Compound  Space group  Theory  E_coh (DMC) [eV atom⁻¹]  observed
c-trizirconium tetranitride  -  diffusion Monte Carlo on cohesion (with LDA's fixed nodes)  7.05  -
K3SiTe3  C2/m  diffusion Monte Carlo on cohesion (with LDA's fixed nodes)  3.06  -
olivine-type disodium tetrafluoroberyllate  -  diffusion Monte Carlo on cohesion (with LDA's fixed nodes)  4.59  -
Ba3MgO4  Amm2, No. 38  diffusion Monte Carlo on cohesion (with LDA's fixed nodes)  4.87  -
CsTe4  Pbcm, No. 57  diffusion Monte Carlo on cohesion (with LDA's fixed nodes)  2.48  -
NaCaCl3  R-3, No. 148  diffusion Monte Carlo on cohesion (with LDA's fixed nodes)  3.87  -
B1 barium monoselenide  -  diffusion Monte Carlo on cohesion (with LDA's fixed nodes)  4.65  cohesive energy 800 kJ/mol, or 4.15 eV per atom (heats of formation)
MgSiF6 (magnesium fluosilicate)  R-3, No. 148  diffusion Monte Carlo on cohesion (with LDA's fixed nodes)  5.111  -